Simulation summary

Within DFT (r2SCAN), the (210) surface of Zn2Ge3O8 in P4332 (ending in O (out of 4 O) over O, half a plane of Zn, Ge2O3, 3 O (out of 4 O) and 2 Zn) is found to have a change in distance of the outermost O atoms from the slab midplane on relaxation of 0.12 angstrom.

Within DFT (r2SCAN), hexagonal GdNiP(10-10) surface in #194 (top layer 0.5 Gd (out of 2 Gd), then Ni (out of NiP), P (out of NiP), 1.5 Gd (out of 2 Gd) and NiP) is found to have a change in distance of the outermost Gd atoms from the slab midplane on relaxation of -0.32 angstrom.

Within DFT (r2SCAN), monoclinic GaRuO4(10-1) surface in #14 (top layer 2 O, then GaRu) is found to have a change in distance of the outermost O atoms from the slab midplane on relaxation of 0.08 angstrom.

The (001) surface of CaAu2 in Imma (ending in 2 Au over Ca) was studied in DFT (r2SCAN), where its change in distance of the outermost Au atoms from the slab midplane on relaxation equals -0.03 angstrom.

Within DFT (r2SCAN), tetragonal V5Sb4(110) surface in #87 (top layer Sb, then V) is found to have a change in distance of the outermost Sb atoms from the slab midplane on relaxation of 0.05 angstrom.

Within r²SCAN+rVV10, zincblende CdSe(110) surface in #216 (top layer CdSe, then CdSe) is found to have a change in distance of the outermost Cd atoms from the slab midplane on relaxation of -0.53 angstrom and a change in distance of the outermost Se atoms from the slab midplane on relaxation of 0.20 angstrom.

Within r²SCAN+rVV10, the (101) surface of Al2TeSe4 in I4/m (ending in Se over Al, Se and Te) is found to have a change in distance of the outermost Se atoms from the slab midplane on relaxation of 0.29 angstrom.

Within DFT (r2SCAN), tetragonal Hf2NbSb(100) surface in #123 (top layer half a layer of NbSb, then 2 Hf) is found to have a change in distance of the outermost Nb atoms from the slab midplane on relaxation of -0.40 angstrom and a change in distance of the outermost Sb atoms from the slab midplane on relaxation of 0.02 angstrom.

Within r²SCAN+U, the (110) surface of Sr4FeSbO8 in Cmmm (ending in half a plane of Fe over Sr) is found to have a change in distance of the outermost Fe atoms from the slab midplane on relaxation of -0.39 angstrom.

The (001) surface of ThSe2 in Pnma (ending in Se over Th) was studied in r²SCAN+rVV10, where its change in distance of the outermost Se atoms from the slab midplane on relaxation equals 0.18 angstrom.

orthorhombic Ba(OH)I(101) surface in #62 (top layer I, then H) was studied in r²SCAN+rVV10, where its change in distance of the outermost I atoms from the slab midplane on relaxation equals 0.04 angstrom.

Within r²SCAN+rVV10, monoclinic KB5O7(OH)2·H2O(110) surface in #14 (top layer H, then BO) is found to have a change in distance of the outermost H atoms from the slab midplane on relaxation of 0.05 angstrom.

Within DFT (r2SCAN), tetragonal Cu2O(001) surface in #141 (top layer Cu, then O) is found to have a change in distance of the outermost Cu atoms from the slab midplane on relaxation of -0.25 angstrom.

Within r²SCAN+U, orthorhombic SnVO4(010) surface in #65 (top layer O, then SnVO2) is found to have a change in distance of the outermost O atoms from the slab midplane on relaxation of 0.01 angstrom.

Within DFT (r2SCAN), monoclinic La2IrAgZn(10-1) surface in #11 (top layer LaAg, then La) is found to have a change in distance of the outermost La atoms from the slab midplane on relaxation of 0.01 angstrom and a change in distance of the outermost Ag atoms from the slab midplane on relaxation of -0.26 angstrom.

Within DFT (r2SCAN), orthorhombic BaSrAg3(010) surface in #63 (top layer Sr, then Ag) is found to have a change in distance of the outermost Sr atoms from the slab midplane on relaxation of 0.00 angstrom.